DFT results

OsK<sub>2</sub>CsO<sub>4</sub> (#119); MACE-MPA-0 (machine-learned potential); formation enthalpy -1.49 eV/atom
Ac2NOCl (P3m1), Br substituting for Cl, 1 in 9; r2SCAN+rVV10+SOC (remark: doubtful: it includes the strain energy of another functional's geometry); energy of substitution 0.43 eV
NbZr<sub>2</sub>Se<sub>6</sub>, two-dimensional crystal; r2SCAN (remark: doubtful); density of states within about 0.4 eV of the Fermi energy 0.433 states/eV per atom
SnSi (#8); SevenNet-0 (machine-learned potential) (remark: doubtful: it relaxed to a cell whose proportions differ from the given one's by over 8%); V/N 27.2 Å3/atom